Calculated properties

We ran HSE06 on a (100) slab of Ca₂Ag [I4/mmm] (d_slab = 9.2 Å) and found that its work function is 3.10 eV.
We ran PBEsol on a (110) slab of Rh₄Co [I4/m] (d_slab = 8.3 Å) and found that its work function is 4.81 eV.
When a (110) slab of ScAu₂Zn [Fm-3m] (d_slab = 9.2 Å) is calculated with PBEsol, the work function is 4.09 eV.
When the (001) surface of OsGa2 [Fddd] (8.7 Å film) is calculated with LAK, the work function is 4.44 eV.
We ran PBEsol on the (110) surface of WCrFeAl [F-43m] (8.3 Å film) and found that its work function is 4.83 eV.
We ran HSE06 on the (110) surface of RhCo4Ga5 [P4/mmm] (8.2 Å film) (remark: doubtful) and found that its work function is 4.43 eV.
We ran HISS on a (100) slab of YNbAsO [P4/nmm] (d_slab = 3.9 Å) and found that its work function is 4.41 eV.
We ran HSE12 on a (11-20) slab of NiAg₂Al₅ [R3m] (d_slab = 5.7 Å) (remark: doubtful: the cells may differ in a second way, such as a distortion that only some of them made, so their differences needn't come from the stated change) and found that its work function is 4.36 eV.
We ran PBEsol on the (0001) surface of HfGe2 [P6222] (11.6 Å film) and found that its work function is 3.86 eV.
When the (110) surface of TiFe2Si [Fm-3m] (6.0 Å film) is calculated with PBEsol (remark: doubtful), the work function is 4.58 eV.
We ran vdW-DF-cx on a (101) slab of VIr₃In₂ [P4/mmm] (d_slab = 11.2 Å) and found that its work function is 4.08 eV.
We ran r2SCAN on a (110) slab of MgAuSb [F-43m] (d_slab = 13.7 Å) and found that its work function is 3.99 eV.
We ran HSEsol on the (010) surface of Sc5BiSe4 [Immm] (8.3 Å film) and found that its work function is 3.05 eV.
We ran PBEsol on a (001) slab of Au₃Ag₂Zn₂ [C2/m] (d_slab = 12.6 Å) and found that its work function is 4.87 eV.
We ran rev-vdW-DF2 on a (0001) slab of Au₂Ga₂Sn [P6₃/mmc] (d_slab = 6.4 Å) (remark: doubtful) and found that its work function is 4.45 eV.
We ran LDA on a (100) slab of CoPtCu [I4mm] (d_slab = 4.0 Å) and found that its work function is 5.19 eV.